Calculated properties

At the GGA-PBE level, Sc2TaNbO8 (P2) (1 + 1 superlattice) (remark: doubtful) shows a direction-averaged hole mass mh (harmonic mean) of 2.526 m₀. According to GGA-PBE, Ga₂Al₂PAs₂Sb (Amm2, no. 38) (superlattice with a 1 + 1 repeat) has a B0 of 61 GPa. At the AM05 level, RbAu3PBr (P3m1) shows a C12 of 20.08 GPa, a C13 of 10.53 GPa, a C33 of 13.31 GPa and a largest normal-mode wavenumber at the simulation cell's Brillouin-zone center of 370.6 1/cm. At the r²SCAN level, ZnMgSe₂ (Pmc2₁, no. 26) (superlattice with a 1 + 1 repeat) shows a calculated bandgap of 2.54 eV. According to PBE+D3(BJ), W₄Se₇S (Cm, no. 8) has a V/N of 19.6 A^3/atom. At the LDA level, a 2D form of PtS₂ (bilayer, parallel stacking, S over S) shows a calculated direct band gap of 1.378 eV. According to HSE06, a 2D form of CdI₂ has a calculated bandgap of 3.43 eV. According to LDA, Ge4S2TeSe (Pm) (2 + 2 superlattice) has a V/N of 21.9 A^3/atom. At the GGA-PBEsol level, AgAu (P4/nmm) (2 + 2 superlattice) shows a V/N of 16.8 A^3/atom. At the MACE-MPA-0 (machine-learned potential) level, SnPbSTe (Pm) (1 + 1 superlattice) shows an E_form of -0.38 eV atom⁻¹. According to PET-OMAD-S (machine-learned potential), BiAgBa (P6₃/mmc, no. 194) has a B0 of 36 GPa. At the HSE06 level, a 2D form of BN (bilayer, parallel stacking, N over N) (remark: doubtful: the step to a band edge, which was taken from another method's bands, may not hold here) shows an electron affinity of 0.97 eV. At the LDA level, a 2D form of Bi₂Te₃ (180°-twisted bilayer with Te directly above non-interfacial Te) shows a calculated bandgap of 0.54 eV. At the PET-OMAD-S+D3(BJ) (machine-learned potential) level, MoWSe₄ (P6̄m2, no. 187) shows a V/N of 18.8 A^3/atom. At the MACE-MPA-0 (machine-learned potential) level, Ag2TaNbO6 (R32) (2 + 2 superlattice) shows a V/N of 12.6 A^3/atom. At the HSE06+D3(BJ) level, a 2D form of GaInSSe (bilayer, parallel stacking, Se over In) shows a calculated bandgap of 2.13 eV.